First-principles data

| Compound | Case | Theory | Remark | 0 K thermochemical threshold energy [eV] |
|---|---|---|---|---|
| gas-phase ion-pair formation e⁻ + WO(OMe)2 → WO(OMe)⁻ + OCH3⁺ (rearranged) + e⁻ | - | ωB97M-V//ωB97X-D3(BJ) | not checked against measurements; a ground state's spin is unsure | 10.58 |
| the gas-phase ion-pair formation e⁻ + HfEt(NMe2)2 → Hf(NMe2)2⁺ + C2H5⁻ + e⁻ | - | PBE0-D3(BJ)//ωB97X-D3(BJ) | not checked against measurements | 8.79 |
| gas-phase dissociative electron attachment e⁻ + SiCl2(OiPr) → SiCl2 + OiPr⁻ | - | PBE0-D3(BJ)//ωB97X-D3(BJ) | not checked against measurements | 1.49 |
| electron-impact ion-pair formation of Fe⁺ and H⁻ from gas-phase FeH | - | r2SCAN-D4//ωB97X-D3(BJ) | not checked against measurements; a ground state's spin is unsure | 9.36 |
| the gas-phase dissociative ionization e⁻ + 4-CF3C6H4NH2 → C6H6N⁺ (SMILES Nc1cc[c]cc1) + CF3 + 2 e⁻ | parent molecule: 4-(trifluoromethyl)aniline | B2GP-PLYP-D3(BJ)//ωB97X-D3(BJ) | this method's mean absolute error is over its lab check's limit | 12.47 |
| the gas-phase dissociative ionization e⁻ + Hf(OH) → Hf + OH⁺ + 2 e⁻ | - | B2GP-PLYP-D3(BJ)//ωB97X-D3(BJ) | not checked against measurements; an atom's spin-orbit lowering may be too small | 18.61 |
| ionizing electron–Ti(GeH₃)Cl₃ collision producing TiCl₃ + GeH₃⁺ + 2e in the gas phase | - | PBE0-D3(BJ)//ωB97X-D3(BJ) | not checked against measurements | 9.60 |
| the gas-phase dissociative electron attachment e⁻ + nPr → C2H5⁻ + CH2 | parent molecule: propyl radical | B2GP-PLYP-D3(BJ)//ωB97X-D3(BJ) | not checked against measurements | 4.46 |
| fragmentation of an isolated HfF₂(OH) molecule into HfF₂⁻ and OH upon electron attachment | - | ωB97M-V//ωB97X-D3(BJ) | not checked against measurements | 4.63 |
| electron-induced heterolytic cleavage ZrBr₄ → ZrBr₃⁺ + Br⁻ in the gas phase | - | PBE0-D3(BJ)//ωB97X-D3(BJ) | not checked against measurements | 8.56 |
| gas-phase dissociative electron attachment e⁻ + Ge(NMe2)4 → Ge(NMe2)3⁻ + NMe2 | - | PBE0-D3(BJ)//ωB97X-D3(BJ) | not checked against measurements | 1.21 |
| the gas-phase dissociative ionization e⁻ + Se(NH2)(NEtMe) → Se(NH2) + NEtMe⁺ (rearranged) + 2 e⁻ | - | CCSD(T)//ωB97X-D3(BJ) | not checked against measurements | 7.24 |
| the gas-phase dissociative electron attachment e⁻ + InHBr2 → InHBr + Br⁻ | - | r2SCAN-D4//ωB97X-D3(BJ) | not checked against measurements | 0.04 |
| gas-phase dissociative electron attachment e⁻ + Mo(NtBu)2(OH)2 → Mo(NtBu)(OH)2 + NtBu⁻ | - | B2GP-PLYP-D3(BJ)//ωB97X-D3(BJ) | not checked against measurements; a ground state's spin is unsure | 4.82 |
| gas-phase dissociative electron attachment e⁻ + GeHMeCl2 → GeHCl2 + CH3⁻ | - | B2GP-PLYP-D3(BJ)//ωB97X-D3(BJ) | not checked against measurements | 3.40 |
| gas-phase EI fragmentation AlH(PH₃) + e⁻ → [Al(PH₃)]⁺ + H + 2e⁻ | - | CCSD(T)//ωB97X-D3(BJ) | not checked against measurements | 8.41 |